DFT results

PBEsol run on K3VO4 (space group Imm2) finished: effective mass of electrons = 0.69 m_e
WC run on tetragonal Y2NbVO8 (space group I-4) (remark: doubtful) finished: effective mass of electrons = 3.44 m_e
MGGAC run on monoclinic LaLuSi2O7 (space group C2) finished: effective mass of electrons = 0.60 m_e
MGGAC run on BiSb3Te4S2 (space group Pm) finished: effective mass of electrons = 0.15 m_e
r2SCAN+D3(BJ)-ATM run on trigonal Be2CdZnSe4 (space group P3m1) finished: effective mass of electrons = 0.20 m_e
r2SCAN run on triclinic Mg3Zn3S2Te4 (space group P1) finished: effective mass of electrons = 0.19 m_e
r2SCAN run on tetragonal BeOsSi (space group I4mm) finished: effective mass of electrons = 0.52 m_e
r2SCAN run on monoclinic Sr2ScSbO6 (space group C2/m) finished: effective mass of electrons = 0.60 m_e
r2SCAN run on rhombohedral Lu2Sc3In2N7 (space group R3m) finished: effective mass of electrons = 0.47 m_e
PBEsol run on rhombohedral Cu3TaS3Se (space group R3m) finished: effective mass of electrons = 1.20 m_e
PBEsol run on rhombohedral YLiO2 (space group R-3m) finished: effective mass of electrons = 0.50 m_e
PBEsol run on CsMgAgTe2 (space group I-4m2) finished: effective mass of electrons = 0.17 m_e
r2SCAN+SOC run on BaMgS2 (space group Pmmn) finished: effective mass of electrons = 0.49 m_e
HSE06 run on rhombohedral InGa5Sb6 (space group R3) finished: effective mass of electrons = 0.04 m_e
SG4 run on rhombohedral Na4BaAs2 (space group R-3m) finished: effective mass of electrons = 0.08 m_e
HSE12s run on CaPdF6 (space group Fm-3m) (remark: doubtful) finished: effective mass of electrons = 1.61 m_e
mTASK run on hexagonal LiCaP (space group P-6m2) finished: effective mass of electrons = 0.70 m_e
PBEsol run on orthorhombic In2Ga3P4As (space group Imm2) finished: effective mass of electrons = 0.07 m_e
LDA run on triclinic MgGa2SeS2Te (space group P1) finished: effective mass of electrons = 0.19 m_e
HSE06 run on tetragonal YAlO2S (space group P4mm) finished: effective mass of electrons = 0.44 m_e
PBEsol run on cubic KCdIrH6 (space group F-43m) (remark: doubtful) finished: effective mass of electrons = 0.97 m_e
WC run on orthorhombic Mg2GeO4 (space group Fddd) finished: effective mass of electrons = 0.33 m_e
PBEsol run on monoclinic K3NaTe4O10 (space group Pm) finished: effective mass of electrons = 1.22 m_e
r2SCAN run on rhombohedral Na3Ag3SbAs (space group R3m) finished: effective mass of electrons = 0.18 m_e